DFT results

Task: estimate the r2SCAN+rVV10 result for In4Se3S (space group P3m1).
Answer: volume 28.8 A^3/atom

Task: estimate the PBE+U result for MgCoVO4 (space group Pnma).
Answer: volume 10.2 A^3/atom

Q: What does CHGNet 0.3.0 (machine-learned potential) give for Zr3TiZn8 (space group R3m)?
A: The volume is 16.5 A^3/atom.

Q: What does GFN1-xTB (tight binding) give for SnPbSi6 (space group R3m) ((0001) biaxial strain, ε = -1.5%)?
A: The volume is 24.1 A^3/atom.

Task: estimate the PBEsol result for InGa2N3 (space group I-4m2) ((001) biaxial strain, ε = +2%).
Answer: volume 12.8 A^3/atom

Q: What does LDA give for Fe2PtNi (space group P2/m)?
A: The volume is 11.8 A^3/atom.

Q: What does r2SCAN give for BaInBO3F2 (space group P-62c)?
A: The volume is 13.3 A^3/atom.

Task: estimate the GFN1-xTB (tight binding) result for Si2GeSn (space group P-6m2) ((0001) biaxial strain, ε = +1.2%).
Answer: volume 25.0 A^3/atom

Task: estimate the rVV10 result for NbPtSe4 (space group P2/m).
Answer: volume 23.4 A^3/atom

Task: estimate the PET-OMat-S (machine-learned potential) result for MnFe2Pt2Ni7 (space group Pmmm) (under uniaxial strain of +2% in the [001] direction).
Answer: volume 12.1 A^3/atom

Q: What does PBE give for Pt2NiCu3 (space group P-3m1) ((0001) biaxial strain, ε = +1%)?
A: The volume is 13.5 A^3/atom.

Q: What does LAK give for Na2TaNbO6 (space group Pmm2)?
A: The volume is 12.8 A^3/atom.